{"compound": "MoRu3Al2", "space_group": "P4/mmm", "method": "PBEsol", "volume [Å3/atom]": 13.6}
{"compound": "NiAs-type scandium monotelluride", "system": "+1% uniaxial strain parallel to [1-100]", "method": "HSE06", "volume [Å3/atom]": 25.5}
{"compound": "LaRu₂GeP", "space_group": "I4mm", "system": "+1% isotropic strain within the (001) plane", "method": "PBEsol", "volume [Å3/atom]": 17.6}
{"compound": "TiTaPtAl3", "space_group": "Amm2", "method": "r2SCAN+D3(BJ)-ATM", "volume [Å3/atom]": 15.4}